DFT results

Task: estimate the r²SCAN + spin-orbit coupling result for Ga2Mn2Ge (space group C2/m).
Answer: magneto-crystalline anisotropy energy density K_MCA 0.35 MJ/m³ and magnetocrystalline energy 0.086 meV per magnetic atom

Task: estimate the r²SCAN + spin-orbit coupling result for V2CoPt (space group P4/mmm).
Answer: magneto-crystalline anisotropy energy density K_MCA 0.77 MJ/m³ and magnetocrystalline energy 0.25 meV per magnetic atom